crystal  symmetry  system  method  remark  result
Pt4Cu3Al  I4/mmm  ε_biax = -1% in the (001) plane  OFR2  -  electronic density of states near the Fermi level (within about 0.2 eV) 0.406 states/eV per atom
TaSnSe2  P6_3/mmc  -  r2SCAN+SOC  -  electronic density of states near the Fermi level (within about 0.2 eV) 0.351 states/eV per atom
NiAuIn  Imma  -  MS-B86bl  -  electronic density of states near the Fermi level (within about 0.2 eV) 0.465 states/eV per atom
Pd5PbAs  P4/mmm  -  r2SCAN+rVV10  -  electronic density of states near the Fermi level (within about 0.2 eV) 0.443 states/eV per atom
NbAu4  I4/mmm  -  r2SCAN meta-GGA  -  electronic density of states near the Fermi level (within about 0.2 eV) 0.467 states/eV per atom
PuIn2  Fd-3m  -  optB86b-vdW+SOC  doubtful: the average over energy may be far from the value at the Fermi level itself, and can even change the other way  electronic density of states near the Fermi level (within about 0.2 eV) 2.403 states/eV per atom
YZr2Rh4Zn  R-3m  at the lattice parameters of ScZr2Rh4Zn  DFT-LDA  -  electronic density of states near the Fermi level (within about 0.2 eV) 0.701 states/eV per atom
Cr2GeN  P63/mmc  on the lattice of Ti2GeN  r2SCAN meta-GGA  -  electronic density of states near the Fermi level (within about 0.2 eV) 0.441 states/eV per atom; spin polarization near EF 14.38 %; maximum local spin moment 2.929 μB